First-principles data

With ωB97M-V//PBE0-D3(BJ), we obtain for the gas-phase reaction SnH3(SiMe3) → SnH2 + SiHMe3 (remark: not checked against measurements) an activation enthalpy at 298 K (one step) of 124.2 kJ/mol, a Gibbs energy of activation at 298 K and 1 bar (one step) of 125 kJ/mol, a Gibbs energy of activation at 500 K and 1 bar (one step) of 126 kJ/mol and a Gibbs energy of activation at 700 K and 1 bar (one step) of 126 kJ/mol.
Calculations on aqueous-phase Ge–Si bond scission in the SiGe cluster model GeH2(SiH3)-SiH3 by HO2⁻ without O–O cleavage in the anion (with 3 extra water molecules treated explicitly, 1 mol L⁻¹ etchant, direct pathway involving no adduct) with PBE0-D3(BJ)/SMD//B3LYP-D4 (remark: this method missed its lab check) yield a Gibbs energy of the reactant complex relative to the separated reactants (25 °C) of 19.9 kJ/mol, a Gibbs energy of the intermediate relative to the separated reactants (with the bond broken and a new group on the center, 25 °C) of 116.3 kJ/mol, a Gibbs energy of the second transition state relative to the separated reactants (H transfer, 25 °C) of 116.1 kJ/mol and a Gibbs energy of the product complex relative to the separated reactants (25 °C) of 41.0 kJ/mol.
With r2SCAN with semicore states, we obtain for an O atom (bonded to 3 In and 1 Zn at 2.05 to 2.16 Å) in a-In–Ga–Zn–O with cation ratio In:Ga:Zn = 3:1:2 (melt-quench model no. 3, without defects) (remark: such values missed their lab check; a learned potential made the glass) a quadrupole coupling C_Q of ¹⁷O of 2.47 MHz.
With PBE0-D3(BJ)/SMD//B3LYP-D4, we obtain for the Si–Ge bond-breaking reaction with two HF in aqueous etching of SiGe, modeled by the SiH2(GeH3)-GeH3 cluster (extra explicit H2O: 3, etchant: 1 mol/L, preassociated, pathway: direct, no adduct) (remark: this method missed its lab check; ωB97M-V's barriers for Ge and SiGe are far above those from measured etch rates) a Gibbs energy barrier at 25 °C (largest rise from the reactants or any minimum reached first) of 115.2 kJ/mol and a log10 of the Eyring rate per bond in s⁻¹ (25 °C, 1 mol/L of preassociated etchant) of -7.4.
Calculations on Lu on Si's site paired with one Si vacancy in LuSi (Cmcm) with RPBE (remark: the same calculation in r2SCAN missed its lab check on diffusion in compounds) yield an effective formation energy (stoichiometric crystal at 300 °C) of 4.79 eV.
With RPBE, we obtain for off-center F on the Si site in Si2Zr (Cmcm) (Si site, Wyckoff 4c, nearest neighbor Si, dNN = 2.39 Å) (remark: not checked against measurements) a formation energy relative to that of F's most stable site (extreme Zr-rich limit, where a native defect costs no energy) of 0.00 eV, a formation energy relative to that of F's most stable site (extreme Si-rich limit, where a native defect costs no energy) of 0.97 eV and a formation energy relative to that of F's most stable site (chemical potentials midway between their two extremes) of 0.00 eV.
Calculations on Hf0.5Zr0.5O2 in the monoclinic P21/c phase (stress-free, Hf16Zr16O64 SQS supercell, one configuration) with r2SCAN yield a shortest edge of the pseudocubic cell of 5.133 Å, a middle edge of the pseudocubic cell of 5.203 Å and a longest edge of the pseudocubic cell of 5.312 Å.
Calculations on a free-standing (010) film of 2 cation layers cut from polar orthorhombic (Pca21) HfO2 (polar axis c, with 2 × (O replaced by 2 F) on each face per 26 Å² cell) with r2SCAN+rVV10 (remark: not checked against measurements; the film left that phase as it relaxed, and what it became depends on the search) yield an effective coordination number in cation layer 1 (counted from the surface, mean of both faces) of 6.9.
With PBEsol ΔSCF on r2SCAN+rVV10 geometries, we obtain for a Mo atom (in Cl4Mo; bonded to 4 Cl, and to N of the surface) of the adsorbed product of the step MoCl5 → MoCl4* + Cl* on bare TiN(100) (coverage 0.86 per nm²) (remark: its lab check passed, but had no case like this; its calibration, in a metal, may not carry over; the product may have lower forms; about the mean of a spin-split line; less sure for a transition metal in a compound) a core-level Mo 3d5/2 binding energy (from the Fermi level, calibrated to one measured line) of 228.18 eV.
With HSE06 on r2SCAN geometries, we obtain for an O atom (bonded to 2 In and 2 Zn; 3.22 Å from the defect) at an O vacancy holding one H (charge -1; as H on metal; the missing O was bonded to 1 Ga and 2 Zn; nearest metals Zn at 1.6 Å, Zn at 1.7 Å, Zn at 2.1 Å, Zn at 2.2 Å and Zn at 3.3 Å) in a-In–Ga–Zn–O with cation ratio In:Ga:Zn = 1:1:4 (remark: such values missed their lab check; a learned potential made the glass; it may ionize in a larger cell; metals trap two of the electrons, and in HSE06 such forms are almost never as stable as charge +1; includes a lasting rearrangement of the glass) a quadrupole coupling C_Q of ¹⁷O of -3.34 MHz.
With optB88-vdW//r2SCAN+rVV10, we obtain for the reaction TiCl4 → TiCl3* + Cl* at a full inhibitor layer of acetic acid (bound by AcOH → C2H3O2* + ½ H2; 7.6 per nm²) on bare (0001) face of ruthenium (1.57 nm² surface unit cell) (remark: not checked against measurements; the adsorbed precursor is ionized, so this holds only at about one per cell; the inhibitors move aside, over an unknown barrier) an activation barrier (from the adsorbed state) of 2.32 eV.
Calculations on the reaction Si-N + NH3 → Si-NH2 + H-N of one molecule with one Si-N bond in amorphous SiOCN with 11% H (modelled as Si40O40N18C10H14) (at the bond with the lowest transition state found) with r2SCAN on r2SCAN+rVV10 geometries (remark: barely checked against measurements; the glass is a bond-switching model; probably about 0.2 eV too low, to judge by coupled cluster on molecules; includes the molecule's move from another atom, where it may react more easily) yield an activation barrier (from the molecule's lowest state beside the bond) of 0.71 eV.
With PBE0-D3(BJ)//ωB97X-D3(BJ), we obtain for dissociative ionization of gaseous AlH2(CF3) to AlH2⁺ + CF3 + 2e⁻ by electron impact (remark: not checked against measurements) a thermochemical threshold energy at 0 K of 10.37 eV.
With r2SCAN-D4//ωB97X-D3(BJ), we obtain for the process IrCl(CO)(g) + e⁻ → Ir(CO)(g) + Cl⁺(g) + 2e⁻ (remark: not checked against measurements) a thermochemical threshold energy at 0 K of 16.55 eV.
With transition-state theory on HSE06-D3(BJ)//r2SCAN+rVV10 with a ωB97M-V cluster correction, we obtain for the etch step (*Si)SiF3 + HF(g) → *SiH + SiF4(g) (HF breaking the last Si-Si back bond; once the site has reacted with 2 HF) on Si0.5Ge0.5(100)-(2×1), with one H on each dimer atom (at the Si that starts bonded to F at 1.58, F at 1.59, F at 1.59 and Si at 2.33 Å, whose 2.33 Å bond breaks, 1.22 nm² cell) (remark: r2SCAN+rVV10 missed its lab check on barriers; one random arrangement of the alloy) a log10 of the rate of crossing the barrier in s⁻¹ (from the gas at 1 Torr, per free site, 25 °C) of -19.7, a log10 of the rate of crossing the barrier in s⁻¹ (from the gas at 1 Torr, per free site, 250 °C) of -10.0, a log10 of the rate of crossing the barrier in s⁻¹ (from the gas at 1 Torr, per free site, 600 °C) of -4.8, a log10 of the rate constant of crossing the barrier in s⁻¹ (from the adsorbed state, 25 °C) of -13.2 and a log10 of the rate constant of crossing the barrier in s⁻¹ (from the adsorbed state, 250 °C) of -2.3.
With LDA on r2SCAN+rVV10 geometries, we obtain for Lu_Al at the 180° domain wall parallel to (10-10) in hexagonal wurtzite AlN (zigzag inversion domain wall IDB*, defect charge 0, one defect in every 93 Å² of wall plane) (remark: not checked against measurements) a binding energy to the wall (positive if they attract) of 0.041 eV and a size of its energy difference between the two domains of 0.000 eV.
Calculations on an In atom (with a share of the trapped electrons; neighbours O at 2.13, 2.23, 2.29, 2.31 and 2.50 Å; nearest metal In at 2.98 Å; 1.99 Å from the defect) at an O vacancy (charge 0; the missing O was bonded to 2 In, 1 Ga and 1 Zn; nearest metals In at 1.6 Å, In at 2.0 Å, Zn at 2.5 Å, Ga at 2.8 Å and Zn at 3.6 Å) in amorphous In-Ga-Zn oxide (In:Ga:Zn = 5:1:3) with LAK on r2SCAN geometries (remark: such values missed their lab check, which had only other elements; a learned potential made the glass) yield a quadrupole coupling C_Q of ¹¹⁵In of 165 MHz and a field-gradient asymmetry η of 0.38.
With r2SCAN ΔSCF on r2SCAN+rVV10 geometries, we obtain for a C atom (bonded to 3 H and C; one of 6 alike) of gaseous tris(acetylacetonato)indium (In(acac)3) (free molecule) (remark: its lab check passed, but lacked some of these elements) a core-level C 1s binding energy (from the vacuum level, calibrated to one measured line) of 290.45 eV, a core-level C 1s binding-energy shift (relative to C bonded to 4 H in gaseous CH4) of -0.39 eV, an initial-state part of the C 1s shift (relative to C bonded to 4 H in gaseous CH4) of 0.45 eV and a final-state (screening) part of the C 1s shift (relative to C bonded to 4 H in gaseous CH4) of -0.84 eV.
Calculations on fcc Rh(111) with a single Ti adatom per supercell (A = 100 Å² per surface cell) with PBEsol + Boltzmann transport (remark: the same calculation in r2SCAN missed its lab check) yield a diffuseness 1 - p of electron scattering (share of drift momentum lost, 0 if specular) of 0.760, an added resistivity times thickness per surface of a thick film of 3.97 μΩ cm nm, a diffuse-scattering cross-section per defect of 13.8 Å² and a rise in resistivity times thickness over the clean surface's, scaled to one defect per nm² of 0.72 μΩ cm nm.
Calculations on butanethiol adsorbed on GaN(0001) with 75% of the surface Ga atoms bearing OH and 25% bearing H2O (1.05 nm² surface unit cell) with rev-vdW-DF2//r2SCAN+rVV10 (remark: not checked against measurements; the polar slab has an unscreened field; the slab has a lower form) yield a molecular adsorption energy (negative if bound) of -0.58 eV.
With CCSD(T)//ωB97X-D3(BJ), we obtain for gaseous SiH2(nPr) (name: dihydrido(propyl)silicon) (remark: not checked against measurements) a vertical ionization energy of 7.98 eV, an adiabatic ionization energy of 6.96 eV, a vertical electron affinity of 0.69 eV and an anion vertical detachment energy of 1.72 eV.
With PBEsol, we obtain for AuCd3 (P63cm) (r2SCAN lattice parameters and atomic positions) a mean Fermi velocity of 12.0 ×10⁵ m/s.
Calculations on the elementary step SiBr3* + * → SiBr2* + Br* on tetragonal MoSi2(112) with Si termination with r2SCAN+rVV10//rev-vdW-DF2 (remark: the same calculation in rev-vdW-DF2 missed its lab check; the saddle has no imaginary mode on a rigid slab; the saddle is mainly another motion than the bond's breaking) yield an activation barrier from the adsorbed reactant of 0.17 eV.
With HSE06 on r2SCAN geometries, we obtain for O-site-doped In2O3 (Ia-3) with [Cl]/([Cl] + [O]) = 2.08% (9.5×10²⁰ cm⁻³) (periodically doped with neutral impurities, r2SCAN cell parameters from before doping, excluding SOC) (remark: this method missed its lab check) a calculated change in the band gap on doping (between the host-like band edges) of -0.072 eV.
Calculations on the aqueous Ge(OH)3-OSiH3 + H3PO4 reaction (Ge–O cleavage, SiGe oxide cluster model) (3 additional explicit water molecules, 1 M etchant, associative mechanism) with PBE0-D3(BJ)/SMD//B3LYP-D4 (remark: this method missed its lab check; the change with temperature is unreliable) yield a log10 of the Eyring rate per bond in s⁻¹ (80 °C, 1 mol/L of etchant) of 5.8 and a log10 of the Eyring rate per bond in s⁻¹ (160 °C, 1 mol/L of etchant) of 4.9.
Calculations on θ-TaN (P-6m2) with HSE06 (remark: not checked against measurements) yield a ballistic conductance per area (across the (0001) plane) of 0.0177 ×10¹⁵ S/m², a ballistic conductance per area (across the (10-10) plane) of 0.0283 ×10¹⁵ S/m², a ballistic conductance per area (across the (11-20) plane) of 0.0283 ×10¹⁵ S/m², a ballistic conductance per area (across the (10-11) plane) of 0.0244 ×10¹⁵ S/m² and a ballistic conductance per area (mean over all planes) of 0.0252 ×10¹⁵ S/m².
With B2GP-PLYP-D3(BJ)//ωB97X-D3(BJ), we obtain for dissociative ionization of gaseous BF(NH2)2 to BF(NH2)⁺ + NH2 + 2e⁻ by electron impact (remark: not checked against measurements) a thermochemical threshold energy at 0 K of 12.67 eV.
Calculations on Ce(Hf) substitutional point defect at the 180° domain wall with (010) wall plane in FE orthorhombic Pca2_1 HfO2 (defect at (0, 0, 0) of the nonpolar prototype cell, charge state 0, one per 53 Å² of a Pbca-type wall that reverses the tetragonal pattern and keeps polar-layer registry) with r2SCAN+rVV10 yield a shortest bond of Ce (at its best place at the wall) of 2.13 Å, a Bader charge of Ce (at its best place at the wall) of 2.41 e, a shortest bond of Ce (in its preferred domain) of 2.12 Å and a Bader charge of Ce (in its preferred domain) of 2.41 e.
Calculations on one In atom on a free-standing trigonal-prismatic (1H) WSe2 monolayer with two adjacent Se top-bottom pairs missing with RPBE on r2SCAN+rVV10 geometries (remark: the same calculation in r2SCAN+rVV10 missed its lab check) yield a binding energy (at its deepest site, against the free atom, positive if bound) of 1.70 eV and an energy relative to an adatom on the pristine sheet (at its deepest site) of -1.60 eV.
Calculations on the band of the C-H stretch of CH bonded to two C (5 modes per cell) at the reacting site after the step O-H* + SiPh(OMe)3 → O-SiPh(OMe)2* + MeOH on OH-terminated α-cristobalite SiO2(101) with 4.9 single Si-OH groups per nm² (1.6 nm² supercell) with PBEsol (remark: the product may have lower forms) yield a mean length of the stretching bonds of 1.096 Å.
With PBE0-D3(BJ)/SMD//B3LYP-D4, we obtain for the aqueous reaction SiF(CH2SiH3)3 + H2O → SiH3(CH3) + SiF(OH)(CH2SiH3)2 (undissociated molecules at 1 mol/L in pure water, no explicit solvent) (remark: checked against only a few measurements) a Gibbs energy of reaction at 25 °C of -89.0 kJ/mol.
With ωB97M-V/SMD//B3LYP-D4, we obtain for aqueous-phase Zn–O bond scission by HCl in the Zn(OH)(H2O)2–OIn(OH)2(H2O) cluster model of In-, Ga-, Zn- or Sn-based oxides (IGZO, ITO, etc.) (3 additional explicit water molecules, 1 M preassociated etchant, incoming ligand binds to the metal first) (remark: this method missed its lab check; the change with temperature is unreliable; the metal has fewer neighbors than in many solids, so may react far more easily than its film; the metal may hold too few waters; ωB97M-V's barriers on metals are below measured ones; forms with a further bridge, which can be much lower, were left out) a Gibbs energy barrier at 80 °C (largest rise from the reactants or any minimum reached first) of 28.1 kJ/mol and a log10 of the Eyring rate per bond in s⁻¹ (80 °C, 1 mol/L of preassociated etchant) of 8.7.